Calculations on the Cd-Ca pair (CdGa–CaGa) in wurtzite GaN (P6₃mc, No. 186) (charge -1, spin 1/2, about Cs symmetry, nucleus: Ca with 4 N at 2.21 to 2.25 Å, part of the defect, 2.24 Å from the atom with the most spin) with PBEsol on HSE06 geometries yield a quadrupole coupling constant e²qQ/h of ⁴³Ca of -1.54 MHz and a Voronoi atomic spin population ρ of 0.030 electrons.